YFeNi4 (P-6m2) was studied in r²SCAN, where its density of states within about 0.4 eV of the Fermi energy equals 0.804 states/eV per atom, its spin polarization near the Fermi level equals -55.44 % and its maximum atom-resolved spin moment equals 2.910 Bohr magnetons.
Within GGA-PBE, Al10Ga2C3 (C2) is found to have a density of states within about 0.4 eV of the Fermi energy of 0.193 states/eV per atom.
Li2Mg4GaAg (P4/mmm) was studied in GGA-PBE, where its density of states within about 0.4 eV of the Fermi energy equals 0.250 states/eV per atom and its formation energy referenced to the Fm-3m phases of LiMg2Ag and LiMg2Ga equals -19.50 meV per atom.
A neutral Ta vacancy in TiTaAl6 (Cmmm) (32-atom cell) was studied in GGA-PBEsol, where its density of states within about 0.4 eV of the Fermi energy equals 0.336 states/eV per atom.
N_S (site 1 of 4) in TaMo3S8 (P-6m2) (12.5% N doping) was studied in PBE+D3(BJ), where its density of states within about 0.4 eV of the Fermi energy equals 0.074 states/eV per atom.
ordered Ru2Ge0.5Si0.5 (Pmn21) was studied in DFT-LDA, where its density of states within about 0.4 eV of the Fermi energy equals 0.822 states/eV per atom.
V_W^{0} in WB4 (Immm) (40-atom simulation cell, +1.5% equibiaxial strain parallel to (001)) was studied in GGA-PBE, where its density of states within about 0.4 eV of the Fermi energy equals 0.192 states/eV per atom.
Within rev-vdW-DF2, NbW2MoSe8 (Pmm2) is found to have a density of states within about 0.4 eV of the Fermi energy of 0.314 states/eV per atom.